DFT results

- Fe2PdPtSi2 in P4mm, #99, point defect Os_Fe, 1 in 8: HSEsol (remark: doubtful: the cells may differ in a second way, such as a distortion that only some of them made, so their differences needn't come from the stated change) electronic DOS in a window of about ±0.4 eV centered on the Fermi energy 0.223 states/eV per atom, spin polarization near the Fermi level -23.17 %, total magnetic moment per cell 18.09 μ_B, largest atomic spin magnetic moment 2.940 μ_B
- FeNb6Sn in Pm-3, #200, point defect Zn_Fe, 1 in 4: DFT-PBEsol electronic DOS in a window of about ±0.4 eV centered on the Fermi energy 1.018 states/eV per atom, spin polarization near the Fermi level 10.28 %, total magnetic moment per cell 1.491 μ_B, largest atomic spin magnetic moment 0.971 μ_B
- Al8Mo3 in C2/m, #12, point defect Au_Mo (11-fold site), 16.7% Au: r²SCAN+SOC electronic DOS in a window of about ±0.4 eV centered on the Fermi energy 0.284 states/eV per atom
- C2N6Nb3Ti5 in Pm, #6, point defect Sn_Nb (next to 1 C and 5 N), 1 in 6: r²SCAN+SOC electronic DOS in a window of about ±0.4 eV centered on the Fermi energy 0.406 states/eV per atom
- AgPd5Sn3 in P63/mcm, #193, point defect V_Sn^{0}, 36-atom cell: DFT-HSE06 electronic DOS in a window of about ±0.4 eV centered on the Fermi energy 0.340 states/eV per atom
- InPd2Y2 in P4/mbm, #127, point defect Ni_Pd, 1 in 12: DFT-r2SCAN electronic DOS in a window of about ±0.4 eV centered on the Fermi energy 0.553 states/eV per atom
- Ir5Ti6 in Cmmm, #65: DFT-r2SCAN electronic DOS in a window of about ±0.4 eV centered on the Fermi energy 0.813 states/eV per atom
- PtPd4Se8 in R-3m, neutral Pd vacancy (site 2 of 2), 52-atom cell: DFT-HSE06 electronic DOS in a window of about ±0.4 eV centered on the Fermi energy 0.284 states/eV per atom
- AlMg2Pd4Y in R-3m, #166: DFT-r2SCAN electronic DOS in a window of about ±0.4 eV centered on the Fermi energy 0.372 states/eV per atom
- Al3CeIn5Pd2 in Cm, #8: rVV10 electronic DOS in a window of about ±0.4 eV centered on the Fermi energy 0.660 states/eV per atom, spin polarization near the Fermi level 45.67 %, largest atomic spin magnetic moment 0.913 μ_B
- CrN2Ti in P-3m1, #164, point defect Sn_Cr (site 1 of 2), 1 in 12: TM (remark: not the ground state) electronic DOS in a window of about ±0.4 eV centered on the Fermi energy 0.350 states/eV per atom, spin polarization near the Fermi level 4.86 %, total magnetic moment per cell 28.4 μ_B, largest atomic spin magnetic moment 2.759 μ_B
- Fe3Co4Ni5 in P2/m, Cu substituting for Ni (site 1 of 3), 1 in 10: DFT-PBEsol electronic DOS in a window of about ±0.4 eV centered on the Fermi energy 0.877 states/eV per atom, spin polarization near the Fermi level -42.86 %, total magnetic moment per cell 34.04 μ_B, largest atomic spin magnetic moment 2.729 μ_B
- Mg3AuN in Pm-3m, neutral Mg interstitial, 40-atom cell: SCAN (remark: doubtful) electronic DOS in a window of about ±0.4 eV centered on the Fermi energy 0.291 states/eV per atom
- PtSSe3Ta in P3m1, #156, point defect Cl_Se (site 3 of 3), 1 in 12: rev-vdW-DF2 electronic DOS in a window of about ±0.4 eV centered on the Fermi energy 0.427 states/eV per atom
- HfMn8Ta3 in P3m1, #156: DFT-HSE06 (remark: doubtful: the cells may be in different spin or electronic states, so their differences needn't come from the stated change) electronic DOS in a window of about ±0.4 eV centered on the Fermi energy 0.485 states/eV per atom, spin polarization near the Fermi level 6.55 %
- BaSeTe in Imm2, #44, point defect V_Ba^{0} (next to 3 Se and 4 Te), 36-atom cell: DFT-HSE06 electronic DOS in a window of about ±0.4 eV centered on the Fermi energy 0.195 states/eV per atom
- 6R-TaSe2 in R3m: optPBE-vdW electronic DOS in a window of about ±0.4 eV centered on the Fermi energy 0.579 states/eV per atom
- Au2La2Ni3Pd2 in Fmm2, #42: MS-PBEl electronic DOS in a window of about ±0.4 eV centered on the Fermi energy 0.656 states/eV per atom
- CuGaGeZr in P4/nmm, #129, point defect Zn_Cu, 1 in 8: DFT-r2SCAN electronic DOS in a window of about ±0.4 eV centered on the Fermi energy 0.460 states/eV per atom
- quadruple perovskite BiMn7O12 in Cm, #8, point defect V_O^{0} (site 4 of 8), 40-atom cell: DFT-r2SCAN electronic DOS in a window of about ±0.4 eV centered on the Fermi energy 0.183 states/eV per atom, spin polarization near the Fermi level 80.93 %, total magnetic moment per cell 56 μ_B, largest atomic spin magnetic moment 4.002 μ_B
- Ir3Ru3W2 in P-6m2, #187, point defect Ta_W (site 1 of 2), 1 in 6: rMS-RPBEl electronic DOS in a window of about ±0.4 eV centered on the Fermi energy 0.618 states/eV per atom
- CuNi4Pt5 in P4/mmm, #123: DFT-r2SCAN electronic DOS in a window of about ±0.4 eV centered on the Fermi energy 0.969 states/eV per atom, spin polarization near the Fermi level -51.43 %, largest atomic spin magnetic moment 0.948 μ_B
- SiTaTi in I4/mmm, #139: DFT-r2SCAN electronic DOS in a window of about ±0.4 eV centered on the Fermi energy 0.555 states/eV per atom
- Co5Cu7 in Cmmm, #65: r²SCAN+rVV10 electronic DOS in a window of about ±0.4 eV centered on the Fermi energy 0.607 states/eV per atom, spin polarization near the Fermi level -53.23 %, largest atomic spin magnetic moment 1.948 μ_B